a-InGaZnO4, O atom (bonded to 3 In and 1 Zn at 1.93 to 2.18 Å), quenched, defect-free, sample ID 8
functional: r2SCAN
remark: such values missed their lab check; a learned potential made the glass
¹⁷O C_Q: 1.49 MHz
electric-field-gradient (EFG) asymmetry η: 0.55